- substitutional Ga on the As site near the interface of Al$_{2}$O$_{3}$ on In$_{0.5}$Ga$_{0.5}$As(110), 5.1 Å into the In0.5Ga0.5As from interface 1, the upper (110) face of In0.5Ga0.5As against Al2O3, at a site bonded to 2 Ga + 2 In: DFT-HSE06 (remark: one site in one model; one charge is only metastable; this method missed its lab check) vertical level above valence band of In0.5Ga0.5As (charge -1 to -2) 0.84 eV, relaxation energy after the vertical transition (charge -1 to -2) 0.26 eV, mass-weighted displacement ΔQ between the charge states (-1/-2) 3.8 amu^½ Å
- V_In near the interface of coherently strained In$_{0.5}$Ga$_{0.5}$As on InP(001), 8.1 Å into the In0.5Ga0.5As from interface 1, at a site bonded to 4 As: DFT-HSE06 (remark: one site in one model; a metastable level; the defect moves or rebonds away from this site; this method missed its lab check) vertical level above valence band of In0.5Ga0.5As (charge +3 to +2) 0.58 eV, relaxation energy after the vertical transition (charge +3 to +2) 0.32 eV, vertical level above valence band of In0.5Ga0.5As (charge +2 to +3) -0.16 eV, relaxation energy after the vertical transition (charge +2 to +3) 0.42 eV, mass-weighted displacement ΔQ between the charge states (+3/+2) 8.2 amu^½ Å